{"formula": "amorphous In-Ga-Zn-O (In:Ga:Zn = 1:3:6)", "case": "Zn atom (bonded to 4 O; 3.87 Å from the defect) at interstitial H (charge -1; as a hydroxyl; nearest metals Ga at 2.5 Å, Zn at 2.5 Å, In at 3.0 Å, In at 3.0 Å and Ga at 3.0 Å)", "xc": "r2SCAN", "remark": "such values missed their lab check; a learned potential made the glass; it may ionize in a larger cell; metals trap two of the electrons, and in HSE06 such forms are almost never as stable as charge +1", "⁶⁷Zn NMR quadrupolar coupling parameter C_Q [MHz]": 18.5, "quadrupolar asymmetry": 0.09}
{"formula": "amorphous Ga-Zn-O with Ga:Zn = 1:1", "case": "Zn atom (bonded to 4 O; 2.78 Å from the defect) at an O vacancy (charge 0; the missing O was bonded to 2 Ga and 1 Zn; nearest metals Ga at 1.2 Å, Ga at 1.6 Å, Zn at 2.1 Å, Zn at 2.8 Å and Ga at 3.2 Å)", "xc": "r2SCAN", "remark": "such values missed their lab check; a learned potential made the glass; the sign means little, as η is near 1", "⁶⁷Zn NMR quadrupolar coupling parameter C_Q [MHz]": 17.1, "quadrupolar asymmetry": 0.90}
{"formula": "amorphous Ga-Zn-O with Ga:Zn = 1:5", "case": "Zn atom (bonded to 4 O; 3.59 Å from the defect) at an O vacancy holding one H (charge +1; as H on metal; the missing O was bonded to 1 Ga and 2 Zn; nearest metals Ga at 1.7 Å, Zn at 1.9 Å, Zn at 2.1 Å, Ga at 3.2 Å and Zn at 3.2 Å)", "xc": "r2SCAN", "remark": "such values missed their lab check; a learned potential made the glass", "⁶⁷Zn NMR quadrupolar coupling parameter C_Q [MHz]": 32.4, "quadrupolar asymmetry": 0.27}
{"formula": "amorphous In-Zn-O with In:Zn = 1:5", "case": "Zn atom (bonded to 4 O; 2.17 Å from the defect) at an O vacancy holding one H (charge +1; as H on metal; the missing O was bonded to 4 Zn; nearest metals Zn at 1.9 Å, Zn at 2.0 Å, Zn at 2.2 Å, Zn at 2.3 Å and Zn at 2.7 Å)", "xc": "HSE06 on r²SCAN geometries", "remark": "such values missed their lab check; a learned potential made the glass; the sign means little, as η is near 1", "⁶⁷Zn NMR quadrupolar coupling parameter C_Q [MHz]": -15.2}